{"formula": "fluorite-type silica", "sg": "Fm-3m, cubic", "xc": "DFT (PBE)", "energy relative to the P3221 phase [meV atom⁻¹]": 1262}